DFT results

formula; space group; system; functional; result
trigonal Sc3GeS2; #164; (11-20)-oriented surface, 7.4 Å film; SG4; DOS near EF (about ±0.2 eV) 0.531 states/eV per atom
tetragonal NdRu2Ge2; #139; (100)-oriented surface, 8.4 Å film; MACE-MPA-0 (machine-learned potential); surface energy 1.6 J/m²